First-principles data

[EAM (force field)] W-Ni-Al compound W₂NiAl₃ (space group R3̄m, no. 166), uniaxial strain ∥ [0001]: -1.5% (remark: doubtful: it relaxed to a cell whose proportions differ from the given one's by over 8%): strain energy per atom = 1.935 meV per atom, tension-positive uniaxial stress = -2.701 GPa